| crystal | symmetry | case | experimental value | theory | remark | result |
|---|---|---|---|---|---|---|
| Ge(100)-(2×1), with one OH and one H on each dimer, and every OH on the same side of the row | - | band of the rock of CH3 bonded to C (the 2nd highest in wavenumber of 3 such; 3 modes per cell) at the reacting site after the step O-H* + Hf(NEtMe)4 → O-Hf(NEtMe)3* + HNEtMe, 1.3 nm² cell | - | r2SCAN+rVV10 | the product may have lower forms | harmonic wavenumber (intensity-weighted mean) 893 cm-1; harmonic wavenumber with D in place of H 729 cm-1 |
| amorphous In-Ga-Zn-O (In:Ga:Zn = 2:1:2) | - | O atom (of a hydroxyl; neighbours Zn at 2.11 Å (which has 4 O), In at 2.28 Å (5 O), In at 2.46 Å (5 O); H at 0.985 Å; 0.99 Å from the defect) at an O vacancy holding two H (charge +2; as one H on metal and a hydroxyl; the missing O was bonded to 1 In, 1 Ga and 2 Zn; nearest metals Zn at 1.8 Å, Zn at 2.0 Å, Ga at 2.2 Å, In at 2.9 Å and Zn at 3.3 Å) | - | r2SCAN meta-GGA | not checked against measurements; a learned potential made the glass; without the cell's charged background, about 0.2 eV higher per unit of positive charge; with the core hole its sign may differ | initial-state O 1s binding-energy shift (relative to its element's mean in the defect-free film) 0.81 eV; initial-state O 1s binding-energy shift (relative to the same atom without the defect) 0.96 eV |
| In at the symmetric [1-210] tilt grain boundary with (10-11) boundary plane in hcp Ru | - | solute replacing Ru at 1.9 Å from the GB plane, coverage of 1 atom per 0.66 nm² | - | r2SCAN meta-GGA | this method missed its lab check | segregation energy from a substitutional site in bulk Ru (negative if bound) -0.18 eV |
| Cu-Al compound Cu2Al3 | P-3m1, No. 164 | - | - | PBEsol + Boltzmann transport | the same calculation in r2SCAN missed its lab check | phonon-limited resistivity at 673 K (along a) 16.7 μΩ cm; phonon-limited resistivity at 673 K (along c) 20.7 μΩ cm; phonon-limited resistivity at 673 K (averaged over directions) 17.8 μΩ cm |
| ZrNi2Si2 (zirconium nickel silicide) | I4/mmm, No. 139 | (101) single crystal, transport along [010], fully diffuse surface scattering (p = 0) | - | r2SCAN + a Boltzmann size-effect model | not checked against measurements; its bulk resistivity comes from a calculation that missed its lab check | thin-film resistivity at 295 K (5 nm thick) 30.3 μΩ cm; thin-film resistivity at 295 K (10 nm thick) 22.7 μΩ cm; thin-film resistivity at 295 K (20 nm thick) 19.0 μΩ cm |
| the gas-phase dissociative ionization e⁻ + Sn(allyl)Cl3 → SnCl3 + allyl⁺ + 2 e⁻ | - | - | - | ωB97M-V//ωB97X-D3(BJ) | not checked against measurements | thermochemical threshold energy at 0 K 10.24 eV |
| aqueous cleavage of the Si-N bond of SiF3-N(SiH3)2 (a cluster model of silicon nitride) by NH2OH (by its O) | - | 3 extra explicit H2O, [etchant] = 1 M, associative pathway | - | ωB97M-V/SMD//B3LYP-D4 | this method missed its lab check; the change with temperature is unreliable; ωB97M-V's Si-N barriers are far below those from measured etch rates | Gibbs energy barrier at 80 °C (largest rise from the reactants or any minimum reached first) 57.4 kJ/mol; log10 of the Eyring rate per bond in s⁻¹ (80 °C, 1 mol/L of etchant) 4.4 |
| bare β-Si3N4(0001) | - | etch step *NH + HBr(g) → Br (on 1 Si) + *NH-H (HBr splitting its H-Br bond; once the site has reacted with 1 HBr), 1.50 nm² cell | - | r2SCAN+rVV10 | the surface is metastable, as it has a lower form | change in the cell's outward dipole (with the products adsorbed, from the surface before the step) -0.01 e Å |
| 4-atom Al nucleus on a Rh(111) substrate | - | not reacted with the substrate | - | RPBE | the same calculation in r2SCAN+rVV10 missed its lab check; a larger cell may hold a lower, longer shape | energy of the heaped or upright form less the flat-lying form 1.45 eV |
| bare (111) facet of bixbyite-structured In2O3 | - | reaction In(dmae)3* + 3 H* (on O) → In vacancy holding 3 H + In(dmae)3(g) (dmae = 2-dimethylaminoethoxide) at a top In atom (originally bonded to 5 O), surface unit cell of 1.78 nm² | - | rev-vdW-DF2//r2SCAN+rVV10 | not checked against measurements; a state may be metastable; crowded by its periodic images; the last uptake includes an O atom's return to its site | desorption energy of the etch product 3.16 eV |
| amorphous In-Ga-Zn-O (In:Ga:Zn = 5:1:6) | - | In atom (bonded to 6 O at 2.09 to 2.44 Å), quenched sample no. 2, free of defects | - | r2SCAN with semicore states | such values missed their lab check, which had only other elements; a learned potential made the glass; the sign means little, as η is near 1 | quadrupole coupling C_Q of ¹¹⁵In 242 MHz |
| hydroxylated (101) face of α-cristobalite (SiO2) bearing 4.9 Q³ silanols per nm² | - | etch step (*O)TiF3 + HF(g) → *OH + TiF4(g) (HF breaking the last Ti-O back bond; once the site has reacted with 2 HF; Ti in place of the reacting Si atom; the site also has a dative bond to *OH), 1.63 nm² supercell | - | transition-state theory on r2SCAN+rVV10 | this method missed its lab check on barriers; a higher saddle may lie on the way; the products lie above the transition state | log10 of the rate of crossing the barrier in s⁻¹ (from the gas at 1 Torr, per free site, 25 °C) -3.1; log10 of the rate of crossing the barrier in s⁻¹ (from the gas at 1 Torr, per free site, 250 °C) -1.0; log10 of the rate of crossing the barrier in s⁻¹ (from the gas at 1 Torr, per free site, 600 °C) 0.1; log10 of the rate constant of crossing the barrier in s⁻¹ (from the adsorbed state, 25 °C) -2.0; log10 of the rate constant of crossing the barrier in s⁻¹ (from the adsorbed state, 250 °C) 4.0; log10 of the rate constant of crossing the barrier in s⁻¹ (from the adsorbed state, 600 °C) 7.1 |
| Mo3CoB3 (molybdenum cobalt boride) | Cmcm, No. 63 | r2SCAN-relaxed structure, a < b < c | - | r2SCAN+SOC + Boltzmann transport with a constant mean free path | the same calculation in r2SCAN missed its lab check; a component's sign depends on the scattering that is assumed | ordinary weak-field Hall coefficient at 295 K (negative if electron-like) (field along a) 1.75 ×10⁻¹⁰ m³/C; ordinary weak-field Hall coefficient at 295 K (negative if electron-like) (field along b) 0.650 ×10⁻¹⁰ m³/C; ordinary weak-field Hall coefficient at 295 K (negative if electron-like) (field along c) -1.67 ×10⁻¹⁰ m³/C; ordinary weak-field Hall coefficient at 295 K (negative if electron-like) (averaged over directions) 0.243 ×10⁻¹⁰ m³/C |
| hydrogen interstitial in the subsurface region of PtSi(011) (Si-terminated) | - | axes b < a < c, 1.3 H atoms/nm², most stable site up to 2.37 Å deep | - | RPBE on rescaled rev-vdW-DF2 geometries | the same calculation in rev-vdW-DF2 missed its lab check on pure metals; a host atom moved far off its site | absorption energy (H taken from gaseous ½ H2, negative if exothermic) 0.99 eV |
| unsupported 8-cation-layer (011) slab cleaved from ferroelectric o-ZrO2 (Pca21) | - | polar direction c, strained +3% along both in-plane directions, compensating ions added per 40 Å² cell: 1 OH⁻ on the positive side, 1 H⁺ on the negative side | - | r2SCAN+rVV10 | not checked against measurements | in-plane stress along the cell's 5.43 Å edge (of the equally strained bulk crystal, positive if tensile) 9.44 GPa; in-plane stress perpendicular to the cell's 5.43 Å edge (of the equally strained bulk crystal, positive if tensile) 8.46 GPa; in-plane shear stress magnitude along the cell's 5.43 Å edge (of the equally strained bulk crystal) 0.01 GPa |
| ruthenium monoaluminide | Pm-3m, No. 221 | V substituting for Al at the (112) antiphase boundary, fault vector 1/2[11-1], slid laterally off the ideal configuration | - | r2SCAN meta-GGA | not checked against measurements | segregation energy (on the site nearest the fault plane, negative if bound) 0.052 eV |
| alpha-As2Te3 | C2/m | H on Te's site, on the 4i site with 3 As neighbours at a mean 2.80 Å | - | r2SCAN+rVV10 with HSE06 band edges | a lower state may be missing; spin-orbit coupling matters here, and is left out; this method missed its lab check | transition level above valence band (+1/-1) 0.59 eV; transition level below conduction band (+1/-1) 0.17 eV |
| thermal ALD of Al3Ti on Al-terminated Al3Ti(110) from Ti(CH3)2Cp2, then AlCl3, then H2 | - | doses: 10 Pa for 2 s then 100 Pa for 10 s then 100 Pa for 10 s, with 5 s purges | - | a mean-field microkinetic model on optB88-vdW//rev-vdW-DF2 (worse than guessing on published processes) | this model missed its lab check; the model has no sink for the precursor's carbon, so any that stays limits growth; saturation is unsure, as dense layers rebuild the surface; no growth of Al3Ti, with solid TiC favoured; that may be false, as this functional puts deposition too far uphill | net Al growth per cycle (100 °C) 0.00 atoms/nm²; net Ti growth per cycle (100 °C) 0.00 atoms/nm² |
| a parallel bilayer of H-MoTe2 sliding from AbA BcB to AbA CaC stacking | - | under a vertical pressure of 0.5 GPa, sites lettered from the bottom, anions in capitals | - | DFT-LDA | not checked against measurements | lattice constant (fixed at the lone layer's) 3.465 Å; change in the electrostatic potential step (vacuum above minus below) 155.9 mV; switchable 2D polarization (half the magnitude of the change in the vertical dipole per area) 0.690 pC/m; sliding barrier 32.23 meV per unit cell; sliding barrier per area 3.100 meV/Å²; peak interlayer shear stress 791 MPa |
| bare NiAl(110) | - | C atom (bonded to O and Ni; one of 2 alike) of intact adsorbed Ni(CO)4, coverage 1.08 per nm² | - | PBEsol ΔSCF on r2SCAN+rVV10 geometries | not checked against measurements; partly dissociated, with a bond stretched by over 18%; at best metastable, as a reacted form is lower | core-level C 1s binding-energy shift (relative to C bonded to O and Ni in gaseous Ni(CO)4, after adding the adsorbate-free surface's work function) -2.71 eV |
| nitrogen-on-oxygen substitutional defect in amorphous indium-gallium-zinc oxide (In:Ga:Zn molar ratio of 2:3:1) | - | O site, d(O–Ga) = 1.81, 1.87 Å and d(O–In) = 2.25 Å in the pristine structure, EF = E_CBM, chemical potentials from ½N2 and ½O2 | - | HSE06 (relaxed in HSE06) | a learned potential made the glass; not checked against measurements, and a related check on crystals missed; one site in one model | formation energy (charge +1) 5.67 eV; formation energy (charge 0) 4.71 eV; formation energy (charge -1) 3.28 eV |
| La-Pd-Ga compound LaPd2Ga3 | P6/mmm, No. 191 | r2SCAN-relaxed structure | - | r2SCAN+SOC + Boltzmann transport with a constant relaxation time | the same calculation in r2SCAN missed its lab check on Hall coefficients for a constant mean free path | ordinary weak-field Hall coefficient at 295 K (negative if electron-like) (field along a) 1.24 ×10⁻¹⁰ m³/C; ordinary weak-field Hall coefficient at 295 K (negative if electron-like) (field along c) 0.727 ×10⁻¹⁰ m³/C; ordinary weak-field Hall coefficient at 295 K (negative if electron-like) (averaged over directions) 1.07 ×10⁻¹⁰ m³/C |
| θ-copper dialuminide | I4/mcm, No. 140 | - | formation enthalpy -40.2 kJ/mol (θ) | rev-vdW-DF2 in VASP | - | formation energy -0.17 eV per atom |
| zinc monoxide | - | lithium dopant on a zinc site, net charge -1 e | - | r2SCAN meta-GGA | - | Bader charge of O (mean over 4 atoms 2.0 Å from the defect's centre) -1.29 e; Bader charge of Zn (mean over 2 atoms 3.1 Å from the defect's centre) 1.27 e; Bader charge of Zn (mean over 10 atoms 3.2 Å from the defect's centre) 1.27 e |